compound  case  theory  remark  result
RhCl(PF3)2* → RhCl(PF3)* + PF3* on NH/Rh(111) (NH precoverage = 3.8 nm⁻²)  1.57 nm² cell  rev-vdW-DF2  this method missed its lab check on clean surfaces' barriers  transition-state energy relative to the gas-phase reactant -3.05 eV; transition-state destabilisation relative to the clean surface, both energies referenced to the gas (positive = less stable) 0.15 eV
the reaction AlHCl2* → AlCl2* + H* on Ir(111)  -  RPBE//rev-vdW-DF2  -  transition-state energy relative to the gas-phase reactant -1.96 eV
the reaction MoCl4* → MoCl3* + Cl* on Mo(110) precovered with 10.7 H per nm²  1.12 nm² cell  optB88-vdW//rev-vdW-DF2  the same calculation in rev-vdW-DF2 missed its lab check on clean surfaces' barriers  transition-state energy relative to the gas-phase reactant -4.04 eV; transition-state destabilisation relative to the clean surface, both energies referenced to the gas (positive = less stable) 1.43 eV
the reaction Ru(acac)3* → Ru(CH3C(O)CHC(CH2)O)(acac)2* + H* on Ru(0001) precovered with 7.5 H per nm²  1.59 nm² cell, acac: acetylacetonate  RPBE//rev-vdW-DF2  any barrier to entering the layer is left out  transition-state energy relative to the gas-phase reactant 1.81 eV
I transfer to the surface (TiI4* → TiI3* + I*) on the Si-terminated C54-TiSi2(111) slab with a preadsorbed Si adlayer of 8.8 atoms nm⁻²  1.36 nm² cell  RPBE//rev-vdW-DF2  -  transition-state energy relative to the gas-phase reactant 0.71 eV
reaction Si(CH3)3(N(C(CH3)(NCH(CH3)2))(CH(CH3)2))* → iPr-amd* + Si(CH3)3* on Co(0001)  iPr-amd: N,N'-diisopropylacetamidinate  RPBE//rev-vdW-DF2  -  transition-state energy relative to the gas-phase reactant 3.82 eV
surface reaction Al(CH3)3(a) → Al(CH3)2(a) + CH3(a) on Al-terminated θ-CuAl2(001) in the presence of preadsorbed Cl (8.2 atoms nm⁻²)  1.46 nm² cell  RPBE//rev-vdW-DF2  the surface itself rearranges; the layer rearranges into a higher form than its reference, and a lower one may exist; any barrier to entering the layer is left out  transition-state energy relative to the gas-phase reactant 1.41 eV
SiHCl3_ad → SiHCl2_ad + Cl_ad on the (010) facet of ScSi terminated by both Sc and Si (axis lengths c < a < b)  -  r²SCAN+rVV10//rev-vdW-DF2  the same calculation in rev-vdW-DF2 missed its lab check; it probably has a faster way to split; an earlier saddle may be higher; a reactant or product has no intact minimum  transition-state energy relative to the gas-phase reactant -3.14 eV
splitting of chemisorbed SiCl2I2 into adsorbed SiClI2 and a chlorine adatom on Si-terminated MoSi2(112) with the tetragonal structure  -  RPBE//rev-vdW-DF2  the path may rise further; the barrier may be far too high, as the path may not begin at the reactant's lowest pose; only an estimate, as no saddle converged  transition-state energy relative to the gas-phase reactant 0.50 eV
reaction AlH2(Cp)* → AlH(Cp)* + H* on Al/Ir-terminated IrAl(110)  -  rev-vdW-DF2  this method missed its lab check; the saddle has no imaginary mode on a rigid slab  transition-state energy relative to the gas-phase reactant -3.81 eV
formation of MoBr3* and Br* from MoBr4* on the Mo/N-terminated β-Mo2N(001) slab  -  r²SCAN+rVV10//rev-vdW-DF2  the same calculation in rev-vdW-DF2 missed its lab check; it probably has a faster way to split; a reactant or product has no intact minimum  transition-state energy relative to the gas-phase reactant -5.90 eV
loss of one CH3CH(CH2)CH3 ligand from Al(CH3CH(CH2)CH3)2Cl* to form Al(CH3CH(CH2)CH3)Cl* and CH3CH(CH2)CH3* on aluminum-terminated Al3Ta(110)  -  rev-vdW-DF2  this method missed its lab check; the top lies below the separated reactants or products  transition-state energy relative to the gas-phase reactant -1.63 eV
elementary step C2H2* → 2CH* on Ti5Si3(0001) (Si/Ti-terminated)  -  r²SCAN+rVV10//rev-vdW-DF2  the same calculation in rev-vdW-DF2 missed its lab check; the saddle has no imaginary mode on a rigid slab; run without spin, with rev-vdW-DF2's change with spin added; the program warned about an electronic state; the barrier may be too low, as DFT didn't follow the whole path  transition-state energy relative to the gas-phase reactant -2.74 eV
bond-breaking step that turns adsorbed C2H2 into adsorbed CHC plus hydrogen adatom on Hf/N-terminated HfN(100)  -  optB88-vdW//rev-vdW-DF2  the same calculation in rev-vdW-DF2 missed its lab check  transition-state energy relative to the gas-phase reactant -0.99 eV
Al–I bond scission on Al-terminated Al3Ti(110) (*Al(CH3CH(CH2)CH3)I2 → *Al(CH3CH(CH2)CH3)I + *I)  -  r²SCAN+rVV10//rev-vdW-DF2  the same calculation in rev-vdW-DF2 missed its lab check  transition-state energy relative to the gas-phase reactant -2.15 eV
H loss from adsorbed SiH2Cl2 to give SiHCl2* and H* on the Co/Si termination of CoSi(100) after preadsorption of 8.5 Cl atoms nm⁻²  1.17 nm² cell  RPBE//rev-vdW-DF2  the surface itself rearranges; getting through the layer probably has a higher barrier; the top lies below the separated reactants or products  transition-state energy relative to the gas-phase reactant 2.12 eV
dissociation of SiCl3OC(CH3)(CHC(CH3)(O))* into acac* and SiCl3* on Si-terminated NiSi2(111)  acac: acetylacetonate  r²SCAN+rVV10//rev-vdW-DF2  the same calculation in rev-vdW-DF2 missed its lab check; only an estimate, as no saddle converged  transition-state energy relative to the gas-phase reactant -0.47 eV
reaction HCl* → Cl* + H* on Ni/Si-terminated NiSi(010) (axes b < a < c)  -  RPBE//rev-vdW-DF2  -  transition-state energy relative to the gas-phase reactant 0.31 eV